Calculated properties

- W2Pt4NiSi5 (tungsten platinum nickel silicide) in Pm: DFT-r2SCAN DOS within ~0.4 eV of E_F 0.409 states/eV per atom